Computed values

ωB97M-V//ωB97X-D3(BJ) gives the gas-phase dissociation InMe2(iPr)⁻ → InMe(iPr)⁻ + CH3 (remark: not checked against measurements) a dissociation energy at 0 K of 1.74 eV.